Calculated properties

According to harmonic transition-state theory on r2SCAN+rVV10//rev-vdW-DF2, CH3OH(ads) → CH2OH(ads) + H(ads) on Mo(110) at a PhEt precoverage of 1.7 nm⁻² (1.75 nm² cell, PhEt: ethylbenzene) (remark: the same calculation in rev-vdW-DF2 missed its lab check on clean surfaces' barriers; the search may have missed a lower arrangement of the layer; any barrier to entering the layer is left out) has a log10 of the reactive sticking probability at 300 °C, assuming no blocking by the layer of -2.5.
According to harmonic transition-state theory on optB88-vdW//rev-vdW-DF2, the reaction SiCl2* → SiCl* + Cl* on Rh(111) precovered with 7.9 CO per nm² (1.01 nm² cell) (remark: the same calculation in rev-vdW-DF2 missed its lab check on clean surfaces' barriers; any barrier to entering the layer is left out) has a log10 of the reactive sticking probability at 300 °C, assuming no blocking by the layer of 0.0.
At the harmonic transition-state theory on RPBE//rev-vdW-DF2 level, the reaction RuCp2* → Ru(cyclo[CCHCHCHCH])(Cp)* + H* on Ru(0001) precovered with 1.9 (Cp) per nm² (1.59 nm² cell) (remark: any barrier to entering the layer is left out; may be too fast, as any rise to the separated fragments isn't counted) shows a log10 of the reactive sticking probability at 300 °C, assuming no blocking by the layer of -13.6.